DFT results

| Crystal | Space group | Case | Method | Remark | WF [eV] | measured |
|---|---|---|---|---|---|---|
| Au2InPr | Fm-3m | (110) facet, 5.0 Å thick film | LDA+U | - | 3.9 | - |
| Ge2LaPt2Sc | P-3m1 | (10-10) facet, 15.1 Å thick film | GGA-PBEsol | - | 4.7 | - |
| AlAuHf | P-62m | (10-10) facet, 17.5 Å thick film | GGA-PBEsol | - | 4.0 | - |
| FeLaSi2 | Cmcm | (001) facet, 8.0 Å thick film | r²SCAN | doubtful | 3.5 | - |
| Ni4P2Y | P42/mnm | (001) facet, 5.3 Å thick film | MVS | - | 4.0 | - |
| CoRh2W | - | (100)-cut slab, film thickness ca. 8 Å, {0001} surface in the underlying hexagonal setting, Ir substitution at the outermost Co positions | rev-vdW-DF2 | - | 5.6 | - |
| B11 TiAu | P4/nmm | (100) surface, 6.6 Å film | HSE | - | 3.7 | - |
| Al5NbNi4 | P4/mmm | (110) facet, 8.1 Å thick film | r2SCAN+rVV10 | - | 4.7 | - |
| AuPt4 | I4/m | (100) facet, 9.4 Å thick film | optPBE-vdW | - | 5.6 | - |
| TiPd5Cu2 | I4/mmm | (100) surface, 9.8 Å film | r²SCAN | - | 4.6 | - |
| NbSn2 | I4/mcm | (100) surface, 10.3 Å film | r2SCAN+rVV10 | - | 4.7 | - |
| O2V | I4/m | (100) facet, 10.0 Å thick film | SOGGA | - | 5.4 | O2V (P21/c): work function = 4.81 eV |